1. amorphous In-Ga-Zn oxide (In:Ga:Zn = 2:3:1), In atom (bonded to 6 O; 2.80 Å from the defect) at an O vacancy holding two H (charge +2; as one H on metal and a hydroxyl; the missing O was bonded to 1 In and 2 Ga; nearest metals Ga at 1.9 Å, In at 2.1 Å, Ga at 2.5 Å, In at 3.1 Å and Ga at 3.5 Å): HSE06 on r²SCAN geometries (remark: such values missed their lab check, which had only other elements; a learned potential made the glass) indium-115 quadrupolar coupling C_Q -196 MHz
2. cubic yttrium oxide (space group Ia-3, No. 206), Ca_Y–Ca_Y center, charge -1, spin 1/2, on the Y site with 6 O at a mean 2.28 Å and the Y site with 6 O at a mean 2.28 Å, about C1 symmetry, nucleus: O with 2 Y at 2.29 to 2.32 Å and 2 Ca at 2.49 to 2.63 Å, with the most spin: r²SCAN on HSE06 geometries (remark: this charge is never the stable one; in a test radical the isotropic part was over 25% off the all-electron value) isotropic hyperfine parameter a for ¹⁷O -78.7 MHz, ¹⁷O anisotropic HFCC A_aniso (A∥ = A_iso + 2A_aniso) -106 MHz
3. (001)-oriented SnF4 surface, ligand transfer F* + AlCl2(CH3) → Cl* + AlFCl(CH3), which hands Cl to a top Sn atom (originally bonded to 6 F), 1.65 nm² cell: transition-state theory on HSE06-D3(BJ)//r²SCAN+rVV10 (remark: r2SCAN+rVV10 missed its lab check on barriers; a higher saddle may lie on the way; the products lie above the transition state) log10 of the unimolecular rate constant in s⁻¹ at 150 °C, adsorbed state to transition state 8.6, log10 of the unimolecular rate constant in s⁻¹ at 250 °C, adsorbed state to transition state 9.3, log10 of the unimolecular rate constant in s⁻¹ at 350 °C, adsorbed state to transition state 9.9
4. amorphous In-Ga-Zn oxide (In:Ga:Zn = 1:3:6), In atom (bonded to 5 O; 2.81 Å from the defect) at an O vacancy holding two H (charge 0; as two H on metals; the missing O was bonded to 3 In and 1 Zn; nearest metals Zn at 2.3 Å, In at 2.3 Å, In at 2.4 Å, In at 2.5 Å and In at 3.0 Å): r²SCAN (remark: not checked against measurements; a learned potential made the glass; with the core hole its sign may differ) initial-state In 1s core-level binding energy shift relative to the In average in the defect-free film -0.15 eV, change in the atom's initial-state In 1s binding energy on introducing the defect -0.03 eV
5. monoclinic hafnium oxide (space group P21/c, No. 14), Ir_Hf, charge 0, spin 1/2, about C1 symmetry, nucleus: O with 1 Ir at 1.94 Å and 2 Hf at 2.06 to 2.16 Å, 1.94 Å from the atom with the most spin: HSE06 p-projected spin magnetization within the atom's PAW sphere 0.053 electrons
6. HF-modified H-Si(110) (originally one H on each top Si, 0.8 HF/nm² added), recoil ejection of H from the surface, kick along the outward normal to the H atom, which has 1 H-Si bond to the surface and lies 1.14 Å below the highest atom, 1.25 nm² cell at 0 K, one trajectory after a recoil of 4.007 eV: r²SCAN molecular dynamics F_restoring on H at t = 1.98 fs 1.89 eV/Å, F_restoring on H at t = 4.24 fs 2.88 eV/Å, F_restoring on H at t = 7.33 fs 1.84 eV/Å, F_restoring on H at t = 12.41 fs 0.55 eV/Å, F_restoring on H at t = 20.51 fs 0.19 eV/Å, F_restoring on H at t = 31.01 fs 0.11 eV/Å
7. amorphous 5:1:6 indium-gallium-zinc oxide, Zn atom (neighbours O at 1.88, 1.94 and 1.96 Å; nearest metal Zn at 2.86 Å; 1.74 Å from the defect) at an O vacancy with one H 4.0 Å away (charge 0; as H on metal; the missing O was bonded to 4 Zn; the metals nearest to the vacant site are Zn at 1.7 Å, Zn at 1.9 Å, Zn at 2.0 Å, In at 2.5 Å and Zn at 3.2 Å): LAK on r²SCAN geometries (remark: not checked against measurements; a learned potential made the glass; it may ionize in a larger cell; the isotropic part lacks core polarization; this form is never the stable one in HSE06) isotropic part of the ⁶⁷Zn hyperfine interaction 121 MHz, principal value of A(⁶⁷Zn) with the smallest magnitude 111 MHz, intermediate-magnitude principal value of the ⁶⁷Zn hyperfine tensor 114 MHz, zinc-67 principal hyperfine parameter A of largest magnitude 137 MHz
8. reaction Ni(CH2CHCH2)(Cp)* + H* → Ni(CH2CHCH2)* + CpH* on Al/Ni-terminated NiAl(110) precovered with 10.7 H per nm², 0.94 nm² cell: harmonic transition-state theory on RPBE//rev-vdW-DF2 (remark: the layer rearranges into a higher form than its reference, and a lower one may exist; the path may rise further; only an estimate, as no saddle converged; may be too fast, as any rise to the separated fragments isn't counted) lg(k_f/s⁻¹) at 200 °C, site-normalised, unit coverages -4.3, lg(k_f/s⁻¹) at 300 °C, site-normalised, unit coverages -1.4, lg(k_f/s⁻¹) at 400 °C, site-normalised, unit coverages 0.7
9. a single Y adatom on Au(111): transition-state theory on PBEsol with r²SCAN+rVV10's prefactor (remark: the same calculation in r2SCAN+rVV10 missed its lab check on barriers; the prefactor is assumed, and may be tenfold off) exchange rate per path with a surface atom at 25 °C 12000 s⁻¹, exchange rate per path with a surface atom at 100 °C 570000 s⁻¹, exchange rate per path with a surface atom at 250 °C 4.7e+07 s⁻¹, exchange rate per path with a surface atom at 400 °C 5.4e+08 s⁻¹
10. orthorhombic iridium monosilicide (space group Pnma, No. 62), self-supporting film (orientation (101), thickness 0.83 nm), 12 atomic layers, both faces Ir-terminated and cut 0.21 Å above the next Si layer: r²SCAN (remark: not checked against measurements; magnetic here, unlike the bulk, perhaps spuriously) formation energy per atom relative to the parent bulk crystal at 0 K 0.511 eV per atom, effective surface energy γ_eff at 0 K (excess energy per nominal area) 2.40 J/m²
11. Ru(0001) with one fcc-bound H atom per top-layer Ru atom, surface Ru atom (bonded to 2 H and 9 Ru, and to Si of the adsorbate; level with the adsorbate-free surface's top heavy atom) beside intact adsorbed SiH3, coverage 0.99 per nm²: RPBE ΔSCF on r²SCAN+rVV10 geometries (remark: its lab check passed, but had no case like this; a bond of the surface opens) Ru 3d5/2 BE (vs. E_F, one-point calibration to experiment) 279.71 eV, Ru 3d5/2 core-level shift with respect to the substrate line -0.28 eV
12. wurtzite gallium nitride (space group P63mc, No. 186), Zn_Ga–Mn_Ga center, charge 0, spin 3/2, about Cs symmetry, nucleus: Mn with 4 N at 1.81 to 1.94 Å, part of the defect and with the most spin: HSE06 (remark: transition-metal guests' couplings missed their lab check; the orbital term is left out, and may be large) principal value of A(⁵⁵Mn) with the smallest absolute value -33.4 MHz, ⁵⁵Mn A-tensor principal component (middle by magnitude) -67.8 MHz, largest-magnitude principal value of the ⁵⁵Mn hyperfine tensor -173 MHz, core contribution to the isotropic hyperfine coupling A_iso(⁵⁵Mn) -255 MHz
13. monoclinic ZrO2 (space group P21/c), W on Zr's site, charge +1, spin 1/2, about C1 symmetry, nucleus: Zr with 7 O at 2.05 to 2.27 Å, 3.44 Å from the atom with the most spin: PBEsol on HSE06 geometries (remark: hardly checked against measurements for such a metal; the isotropic part is numerically unsure by about 3 MHz; the isotropic part lacks core polarization) ⁹¹Zr isotropic hyperfine coupling constant -18.2 MHz
14. As DB with three Ga back bonds near the HfO2/(110) GaAs interface, 1.3 Å into the GaAs from interface 1, the upper (110) face of GaAs against HfO2, total charge +1, reaction: As-H + H on an anion → bare As + H2: r²SCAN + transition-state theory with a kT/h prefactor (remark: one path at one site in one model; HSE06 and r2SCAN have different tops; not checked against measurements) log10 of the forward rate constant (s⁻¹) from the ZPE-corrected barrier at 125 °C -4.7, log10 of the forward rate constant (s⁻¹) from the ZPE-corrected barrier at 400 °C 2.7
15. O substituting for N at the Σ3 (111)[1-10] symmetric tilt grain boundary in rock-salt TiN, one solute atom per 0.70 nm²: r²SCAN (remark: not checked against measurements; the fracture surfaces are metastable) Δ(2γ_int) per solute atom in the Rice-Wang model, solute at its most stable site on either fracture surface (negative = embrittling) -2.20 eV, ΔW_sep (solute at its lowest-energy fracture-surface site) -0.50 J/m², free-surface segregation energy ΔE_seg^FS in TiN, relative to the solute on a substitutional bulk site, for the most stable site on either fracture surface (negative = segregation favored) -2.29 eV
16. the reaction IrO(CH2CHCHCH2)* → Ir(CH2CHCHCH2)* + O* on Ir(100): rev-vdW-DF2 TS Ir···O distance (bond cleavage) 2.68 Å, imaginary frequency of the transition state (magnitude, rigid slab) 143 cm-1, transition-state net Bader charge of the adsorbate -0.85 e, ZPVE correction to the forward barrier height -0.03 eV
17. α-cristobalite SiO2(101) slab bearing 4.9 single silanols (≡Si-OH) per square nanometer of surface, band of the bend of OH bonded to Si (the higher in wavenumber of 2 such; one mode per cell) at the reacting site after the step B-O-H* + HfCl4 → B-O-HfCl3* + HCl (earlier: BCl3 binds at O-H and loses Cl as HCl, then H2O replaces the grafted group's Cl with OH, releasing HCl (twice)), 1.6 nm² cell: GGA-PBEsol (remark: not checked against measurements; the product may have lower forms; rough, from few k-points) infrared intensity per cell, sum of the two in-plane polarizations 49 km/mol
18. the reaction Al(acac)* → Al* + acac* on Co(0001), acac: acetylacetonate: harmonic transition-state theory on optB88-vdW//rev-vdW-DF2 (remark: the same calculation in rev-vdW-DF2 missed its lab check on barriers; DFT didn't follow the whole path) log10(k_1/s⁻¹), forward step, T = 200 °C -5.5, log10(k_1/s⁻¹), forward step, T = 300 °C -2.7, log10(k_1/s⁻¹), forward step, T = 400 °C -0.7, log10 of the backward rate constant in site⁻¹ s⁻¹ at 300 °C and unit coverages 11.2
19. the reaction cyclo[CH(SiH3)CHCHCHCH]* → cyclo[CH(SiH2)CHCHCHCH]* + H* on Ni/Si-terminated NiSi(010) (axes b < a < c): harmonic transition-state theory on r²SCAN+rVV10//rev-vdW-DF2 (remark: the same calculation in rev-vdW-DF2 missed its lab check on barriers) log10(k_1/s⁻¹), forward step, T = 200 °C 12.2, log10(k_1/s⁻¹), forward step, T = 300 °C 12.3, log10(k_1/s⁻¹), forward step, T = 400 °C 12.5, log10 of the backward rate constant in site⁻¹ s⁻¹ at 300 °C and unit coverages 7.9, log10 of the reaction probability per gas-surface collision at 300 °C 0.0
20. TaSi2 (space group P6222), In on Ta's site, rich limits set by the pure elements or spontaneous vacancies, ignoring other compounds: PBEsol on r²SCAN geometries (remark: not checked against measurements) defect formation energy of dissolved In, Ta-rich chemical potentials, bulk In reference 4.77 eV, defect formation energy of dissolved In, Si-rich chemical potentials, bulk In reference 3.02 eV
21. formation of OH* and H* from H2O* on the Rh(211) slab with Cp preadsorbed at a surface density of 1.7 nm⁻², 1.78 nm² cell: RPBE//rev-vdW-DF2 (remark: not checked against measurements; the search may have missed a lower arrangement of the layer) ΔE_rxn (species adsorbed separately) -0.45 eV
22. clean β-Mo2N(001), ordered monolayer of the carboxylic acid C19H38O2 (R-COOH → RCOO* + ½ H2, R = octadecyl), 5.54 molecules per nm², 1 per cell: BEEF-vdW on rev-vdW-DF2 geometries (remark: this kind of calculation missed its lab check; r2SCAN+rVV10's magnetism here may be an artefact; such changes were mostly too negative) work function shift ΔΦ on coating -0.82 eV
23. bulk LaCl3 (space group P63/m), etch reaction LaCl3(s) + 2 CH3OH(g) → LaCl(OCH3)2(g) + 2 HCl(g): ωB97M-V//r²SCAN+rVV10 (remark: only r2SCAN+rVV10 has a lab check's verdict) ΔE_overall per atom removed 4.82 eV
24. bare anatase TiO2(101), intact adsorbed TaCl5, coverage 0.86 per nm²: r²SCAN on r²SCAN+rVV10 geometries adsorbate-induced vacuum level shift relative to the adsorbate-free surface 0.71 eV
25. bimolecular gas-phase exchange ScH2Cl + AlH3 → ScH3 + AlH2Cl: r²SCAN-D4//ωB97X-D3(BJ) (remark: not checked against measurements) enthalpy of reaction at 298 K 71.1 kJ/mol
26. bare W(110), band of the symmetric C-H stretch of CH2 bonded to C and Ru (2 modes per cell) at the reacting site after the step Ru(dmbd)(CO)3 → Ru(dmbd)(CO)2* + CO* (dmbd = 2,3-dimethylbutadiene), 1.1 nm² cell: rev-vdW-DF2 (remark: not checked against measurements; the product may have lower forms) out-of-plane IR intensity per cell 6.6 km/mol
27. amorphous oxide of In and Ga in the atomic ratio 2:1, O atom (bonded to 3 In and 1 Ga; 2.39 Å from the defect) at an O vacancy (charge +2; the missing O was bonded to 2 In and 1 Ga; nearest metals Ga at 1.9 Å, In at 2.5 Å, In at 2.8 Å, In at 3.2 Å and In at 3.6 Å): r²SCAN (remark: not checked against measurements; a learned potential made the glass; includes a lasting rearrangement of the glass; without the cell's charged background, about 0.2 eV higher per unit of positive charge; with the core hole its sign may differ) initial-state O 1s core-level binding energy shift relative to the O average in the defect-free film 0.48 eV, change in the atom's initial-state O 1s binding energy on introducing the defect 0.31 eV
28. (100)-oriented HfF4 surface, ligand transfer F* + SiCl4 → Cl* + SiFCl3, which hands Cl to a top Hf atom (originally bonded to 6 F; already with 2 Cl in place of as many F), 1.52 nm² cell: HSE06-D3(BJ)//r²SCAN+rVV10 (remark: not checked against measurements; other bonds change too) ΔE (separated reactants → separated products) 0.34 eV, reaction energy with products still adsorbed, relative to the separated reactants -0.43 eV, ΔE_des of the gaseous product 0.77 eV
29. ZB gallium arsenide, Ta_i, net spin 2 μB at charge +1 and 1 μB at charge 0: HSE06 (remark: such values missed their lab check) Franck–Condon relaxation energy in charge state +1 after a vertical transition from charge state 0 0.21 eV, HR factor, q = +1, starting at the q = 0 geometry 18, effective vibrational quantum ħΩ at charge +1 along the generalized coordinate Q between charge states +1 and 0 11 meV, Franck–Condon relaxation energy in charge state 0 after a vertical transition from charge state +1 0.19 eV, HR factor, q = 0, starting at the q = +1 geometry 15, effective vibrational quantum ħΩ at charge 0 along the generalized coordinate Q between charge states +1 and 0 12 meV
30. hydroxyl-terminated α-Al2O3(0001) (15.3 μ-OH/nm²), band of the antisymmetric N-C stretch of CH3 bonded to N (mixed with the bend of OH bonded to two Al; rock of CH3 bonded to N; one mode per cell) at the reacting site before the step O-H* + O-SiMe2(NMe2)* → (O)2SiMe2* + HNMe2 (earlier: SiMe2(NMe2)2 binds at O-H and loses NMe2 as HNMe2), 1.4 nm² cell: GGA-PBEsol (remark: not checked against measurements) out-of-plane IR intensity per cell 1.0 km/mol
31. heavily doped BP (F-43m) with 1.56% substitution of P by S ([S] = 6.7×10²⁰ cm⁻³), periodic array of neutral dopants, at the undoped r2SCAN lattice, no spin-orbit coupling: TASK on r²SCAN geometries (remark: not checked against measurements) number of conduction-band electrons per donor 1
32. SiH2Cl2* → SiH2Cl* + Cl* on NbSi2(10-12), Si-terminated, 3.9 N(CH3)2 nm⁻² precoverage, 1.53 nm² cell: r²SCAN+rVV10//rev-vdW-DF2 (remark: the same calculation in rev-vdW-DF2 missed its lab check on clean surfaces' barriers; the surface itself rearranges; the barrier may be far too high, as the path may not begin at the reactant's lowest pose; the layer rearranges into a higher form than its reference, and a lower one may exist; getting through the layer probably has a higher barrier; the saddle is mainly another motion than the bond's breaking; further bonds break past the saddle) E_a,rev (from separately adsorbed products) 1.41 eV